Within HSE06-D3(BJ)//r2SCAN+rVV10 with a CCSD(T) cluster correction, the etch step (*O)Si(OH)3 + H2O(g) + H2O(g) → *OH + H2O(g) + Si(OH)4(g) (H2O breaking the last Si-O back bond, with a second H2O as the proton's relay; once the site has reacted with 2 H2O) on (10-10) face of α-quartz SiO2 carrying 7.6 vicinal silanol groups per nm² (1.31 nm² cell) (remark: r2SCAN+rVV10 missed its lab check on barriers; a higher saddle may lie on the way; other bonds change too) is found to have an activation energy from the adsorbed state of 1.76 eV, an ETS (relative to separated reactants) of 0.51 eV and a backward activation energy Ea,b (adsorbed products as reference) of 1.20 eV.